Calculated properties

With DFT-PBEsol, we obtain for β-beryllium nitride (remark: without LO-TO splitting) a highest optical phonon frequency at Γ of 1107 cm^-1.

With DFT-PBEsol, we obtain for ScPt2Pb in Fm-3m a DOS within ~0.2 eV of EF of 0.507 states/eV per atom, a mean Fermi speed of 6.773 10⁵ m/s, an elastic stiffness coefficient c11 of 130.9 GPa, an elastic stiffness coefficient c12 of 139.3 GPa and an elastic stiffness coefficient c44 of 40.59 GPa.

With DFT-HSE06, we obtain for LiCuSc2Se4 in #121 a formation energy of -1.40 eV atom⁻¹.

Calculations on ReWS3Se in #156 with rVV10 yield a DOS within ~0.2 eV of EF of 0.485 states/eV per atom, a modulus of rigidity (Hill average) of 31.16 GPa, a Hill-averaged Young's modulus of 77.82 GPa, an elastic stiffness coefficient c11 of 164.1 GPa, an elastic stiffness coefficient c12 of 24.80 GPa and an elastic stiffness coefficient c13 of 23.20 GPa.